First-principles data

Calculations on CdPbS2 (C2/m) with HSE yield a G_Hill of 26.94 GPa, an isotropic Young's modulus in the Voigt–Reuss–Hill (VRH) scheme of 70.75 GPa, a Poisson's ratio (Voigt–Reuss–Hill average) of 0.313, a speed of sound (longitudinal, polycrystalline) of 3.818 km s⁻¹, a transverse acoustic velocity vT in polycrystalline form of 1.992 km s⁻¹ and a ΘD (elastic) of 231.8 K.